Simulation summary

Compound; Space group; Theory; Formation energy [eV per atom]
Ni16Ag3Cd3As7; R3m; DFT-r2SCAN; -0.2
CsPd15BS2; #1; DFT-r2SCAN; -0.2
BaSm2PtO5; #127; DFT-r2SCAN; -2.9
MoTcO6; #225; DFT-r2SCAN; -1.7
SrCu7Mn4AlGe3Se16; #1; DFT-HSE06; -0.7
LaErO3; #62; DFT-r2SCAN; -3.8
Mn5Co2Rh2Au4Si; #65; DFT-r2SCAN; -0.3
NaLiCaI4; #91; DFT-r2SCAN; -1.6
FeBi2; #140; DFT-r2SCAN; 0.4
Pb4Zr3TiO12; #107; DFT-r2SCAN; -2.7
Sc2Ta3Hg2C4; #166; DFT-r2SCAN; -0.7
LaAcN2; #33; r2SCAN+rVV10; -1.4
CeTi14Sn4TcO40; #2; DFT-r2SCAN; -2.9
Tl2Nb4O11; #5; r2SCAN+rVV10; -2.6
CuOsO4; #65; DFT-r2SCAN; -1.0
Zr6Al2N; Fm-3m; DFT-r2SCAN; -0.6